Ga3Co4V (No. 139)
functional: MACE-MPA-0 (machine-learned potential)
Voigt–Reuss–Hill shear modulus: 59.73 GPa
isotropic Young's modulus in the Voigt–Reuss–Hill (VRH) scheme: 161.9 GPa
C11: 301.3 GPa
C12: 86.32 GPa
C13: 176.4 GPa
C33: 197.4 GPa

Mo4Ni3CrB4 (No. 39)
functional: PET-OMat-S (machine-learned potential)
Voigt–Reuss–Hill shear modulus: 110.4 GPa
isotropic Young's modulus in the Voigt–Reuss–Hill (VRH) scheme: 289.7 GPa
maximum zone-centre vibrational frequency of the computational cell: 662.6 cm^-1
enthalpy of mixing ΔH_mix from the P4/nbm end members CrMoB and NiMoB: 27.09 meV/atom
Poisson's ratio (Voigt–Reuss–Hill average): 0.312
longitudinal sound speed in the polycrystalline material: 6.890 km/s